## TiFePt2 (I4/mmm), (001) surface, ending in half a plane of Pt over TiFe
r2SCAN results
site-projected magnetic moment of the outermost Ti atoms: 0.50 Bohr magnetons
site-projected magnetic moment of the outermost Fe atoms: 3.10 Bohr magnetons

## Mn₂RuSi(110) slab (F4̄3m), outermost layer Mn₂RuSi, subsurface Mn₂RuSi
r2SCAN results
site-projected magnetic moment of the outermost Mn atoms: 3.78 Bohr magnetons